r2SCAN+rVV10 run on hexagonal BaPtSb (P6_3/mmc, no. 194) finished: avg. Bader charge (Ba) = 1.34 e, avg. Bader charge (Pt) = -1.11 e, avg. Bader charge (Sb) = -0.23 e
DFT-r2SCAN run on orthorhombic B3CoMoW2 (Cmcm, no. 63) finished: avg. Bader charge (W) = 0.88 e, avg. Bader charge (Mo) = 0.82 e, avg. Bader charge (Co) = -0.27 e, avg. Bader charge (B) = -0.77 e
r2SCAN+rVV10 run on triclinic Cl6F2Sr (P-1, no. 2) finished: avg. Bader charge (Sr) = 1.73 e, avg. Bader charge (Cl) = -0.02 e, avg. Bader charge (F) = -0.81 e
DFT-r2SCAN run on CsK2Yb(PO4)2 (P-3m1) finished: avg. Bader charge (Cs) = 0.88 e, avg. Bader charge (K) = 0.87 e, avg. Bader charge (Yb) = 2.25 e, avg. Bader charge (P) = 3.86 e, avg. Bader charge (O) = -1.58 e
r2SCAN+rVV10 run on orthorhombic C2H2Cl4 (P2_12_12_1, no. 19) finished: avg. Bader charge (C) = 0.26 e, avg. Bader charge (H) = 0.15 e, avg. Bader charge (Cl) = -0.21 e
DFT-r2SCAN run on monoclinic Al2Ca3P4 (C2/c, no. 15) finished: avg. Bader charge (Ca) = 1.46 e, avg. Bader charge (Al) = 2.16 e, avg. Bader charge (P) = -2.18 e
DFT-r2SCAN run on orthorhombic GaIrPtSc (Pmmm, no. 47) finished: avg. Bader charge (Sc) = 1.67 e, avg. Bader charge (Ir) = -1.06 e, avg. Bader charge (Pt) = -1.13 e, avg. Bader charge (Ga) = 0.52 e
DFT-r2SCAN run on Hf2ZnGe4 (Cmcm) finished: avg. Bader charge (Hf) = 1.53 e, avg. Bader charge (Zn) = 0.06 e, avg. Bader charge (Ge) = -0.78 e
DFT-r2SCAN run on tetragonal Ga6PdSr (P4/mmm, no. 123) finished: avg. Bader charge (Sr) = 1.36 e, avg. Bader charge (Pd) = -0.93 e, avg. Bader charge (Ga) = -0.07 e
r2SCAN+U run on ZnNiFeO(PO4)2 (Pnma) finished: avg. Bader charge (Zn) = 1.47 e, avg. Bader charge (Ni) = 1.50 e, avg. Bader charge (Fe) = 2.02 e, avg. Bader charge (P) = 3.88 e, avg. Bader charge (O) = -1.42 e
DFT-r2SCAN run on monoclinic As2Sc6Se3Te (C2/m, no. 12) finished: avg. Bader charge (Sc) = 1.61 e, avg. Bader charge (As) = -1.90 e, avg. Bader charge (Te) = -1.34 e, avg. Bader charge (Se) = -1.50 e
DFT-r2SCAN run on RbSnF5 (C2/c) finished: avg. Bader charge (Rb) = 0.94 e, avg. Bader charge (Sn) = 2.84 e, avg. Bader charge (F) = -0.76 e